First-principles data

Task: estimate the r²SCAN result for an O atom (bonded to 1 In, 1 Ga and 1 Zn; 3.79 Å from the defect) at an O vacancy (charge 0; the missing O was bonded to 1 Ga and 2 Zn; nearest metals Ga at 1.6 Å, Zn at 1.7 Å, Zn at 2.1 Å, Zn at 2.9 Å and Ga at 3.0 Å) in low-density non-crystalline InGaZnO4 (mass density 5.24 g/cm³) (remark: such values missed their lab check; a learned potential made the glass; includes a lasting rearrangement of the glass).
Answer: ¹⁷O QCC (C_Q) 3.69 MHz and quadrupolar asymmetry 0.72